{"compound": "rhombohedral indium gallium zinc oxide (ZnInGaO4)", "space_group": "R3m, No. 160", "system": "Sc on the Ga site, ordered supercell, charge state 0, isotropic average", "method": "r²SCAN + T-matrix and Boltzmann transport", "remark": "this method missed its lab check; the real, disordered material conducts heat much less well", "lattice thermal conductivity at 300 K for a defect concentration of 1 × 10¹⁷ cm⁻³ [W/(m K)]": 24.8, "lattice thermal conductivity at 300 K for a defect concentration of 1 × 10¹⁸ cm⁻³ [W/(m K)]": 24.8, "lattice thermal conductivity at 300 K for a defect concentration of 1 × 10¹⁹ cm⁻³ [W/(m K)]": 24.7, "phonon thermal conductivity at 300 K and a defect density of 1 × 10²⁰ cm⁻³ [W/(m K)]": 24.2, "lattice thermal conductivity at 300 K for a defect concentration of 1 × 10²¹ cm⁻³ [W/(m K)]": 20.9}
{"compound": "4H-silicon carbide", "system": "Sn on the Si site, 4H, Si(h) site, neutral defect, directionally averaged", "method": "HSE06 (partly with r²SCAN force constants) + T-matrix and Boltzmann transport", "remark": "the same calculation in r2SCAN missed its lab check; rough, as it's largely extrapolated to long waves; from a small supercell, whose images affect the defect strongly", "lattice thermal conductivity at 300 K for a defect concentration of 1 × 10²¹ cm⁻³ [W/(m K)]": 61.0}
{"compound": "cubic diamond (carbon)", "system": "substitutional Pd, q = +2, no scattering by free electrons or holes", "method": "HSE06 (partly with r²SCAN force constants) + T-matrix and Boltzmann transport", "remark": "the same calculation in r2SCAN missed its lab check on dopants that give free carriers; from a small supercell, whose images affect the defect strongly", "lattice thermal conductivity at 300 K for a defect concentration of 1 × 10¹⁷ cm⁻³ [W/(m K)]": 2580, "lattice thermal conductivity at 300 K for a defect concentration of 1 × 10¹⁸ cm⁻³ [W/(m K)]": 2410, "lattice thermal conductivity at 300 K for a defect concentration of 1 × 10¹⁹ cm⁻³ [W/(m K)]": 1710, "phonon thermal conductivity at 300 K and a defect density of 1 × 10²⁰ cm⁻³ [W/(m K)]": 583}
{"compound": "aluminum nitride (AlN)", "system": "Mo on the Al site, isotropic average, defect density 1e20 cm-3, +1 charge state, 2 unpaired spins, electron-phonon scattering not included", "method": "r²SCAN + T-matrix and Boltzmann transport", "remark": "this method missed its lab check on dopants that give free carriers; leaves out scattering by the defect's spin or reorientation", "phonon thermal conductivity at 300 K with the defect's mass mismatch but unchanged force constants [W/(m K)]": 158}